| Compound | Space group | Method | Remark | Result |
|---|---|---|---|---|
| Ti3WPt2 | P4/mmm | MACE-MPA-0 (machine-learned potential) | - | elastic stiffness constant C44 67.35 GPa; ν_VRH 0.352; isotropic aggregate V_P 4.706 km s⁻¹; isotropic aggregate V_S 2.248 km s⁻¹; Debye temperature (elastic) 298.8 K |
| RbCuSeTe2 | C2/c | DFT-r2SCAN | without LO-TO splitting | ω_max(Γ) 183 cm^-1 |